Simulation summary

[PBEsol] YHf4Co5(110) (P4/mmm), film 8.9 angstroms in thickness: net magnetization = 0.00 Bohr magnetons per atom
[r2SCAN] Co4Pd3Pt (Cm): net magnetization = 1.19 Bohr magnetons per atom
[PBEsol] CsCuF3(101) (P4/mbm), film 8.4 angstroms in thickness: net magnetization = 0.04 Bohr magnetons per atom
[r2SCAN] MgMnBi2S4Br2(100) (C2/m), film 12.5 angstroms in thickness (remark: not the ground state): net magnetization = 0.50 Bohr magnetons per atom
[PBEsol] TaVMo, (100) film, ~8 Å thick, indexed on the ordered crystal's axes, outermost V replaced by Cr: net magnetization = 0.32 Bohr magnetons per atom
[PBEsol] scheelite CeNbO4(001), film 11.2 angstroms in thickness: net magnetization = 0.17 Bohr magnetons per atom
[PBEsol] Ti2Pd2Sn (R-3m), (0001) surface, 4.7 Å film: net magnetization = 0.30 Bohr magnetons per atom
[PBEsol] YbFe2Ge2 (I4/mmm), (100) surface, 7.7 Å film: net magnetization = 0.57 Bohr magnetons per atom
[PBEsol+SOC] GdGa2(11-20) (P6/mmm), film 4.2 angstroms in thickness: net magnetization = 2.43 Bohr magnetons per atom
[optPBE-vdW] Cs3KNiO4 (Cm): net magnetization = 0.22 Bohr magnetons per atom
[PBEsol+SOC] WCo2Ni (I-4m2): net magnetization = 0.27 Bohr magnetons per atom
[BEEF-vdW] VNbO4(010) (Cmm2), film 10.0 angstroms in thickness: net magnetization = 0.29 Bohr magnetons per atom
[r²SCAN+SOC] ZnCuSn2O6 (R3): net magnetization = 0.10 Bohr magnetons per atom
[PBEsol] MgZn3V2O8 (R-3m): net magnetization = 0.14 Bohr magnetons per atom
[r2SCAN] NdRh2B2C(100) (I4/mmm), film 3.8 angstroms in thickness: net magnetization = 0.53 Bohr magnetons per atom
[WC] Fe2Co3(0001) (R-3m), film 8.1 angstroms in thickness: net magnetization = 2.10 Bohr magnetons per atom